Computed values

- SrO$_4$Br$_2$ [Ccce]: vdW-DF-cx (remark: doubtful: it relaxed to a cell whose proportions differ from the given one's by over 8%) volume per atom 17 Å^3/atom
- TiZn$_2$Al [P4/mmm]: r²SCAN+SOC computed electronic band gap 0.0 eV